Simulation summary

Formula	Case	Method	Remark	log10 of the rate coefficient in 1/s at 200 °C	log10 of the rate coefficient in 1/s at 300 °C	log10 of the rate coefficient in 1/s at 400 °C
O diffusion into the Co/Si-terminated CoSi2(110) surface	the most weakly bound atom of an adsorbed layer of 9.9 O atoms/nm² (8 per cell), with the others left on the surface, from its most stable site up to 2.15 Å deep to that 2.15 to 4.3 Å deep	BEEF-vdW + harmonic transition-state theory on rescaled rev-vdW-DF2 geometries and vibrations	not checked against measurements; metastable, as a structure with a displaced host atom lies lower	-9.8	-5.8	-3.0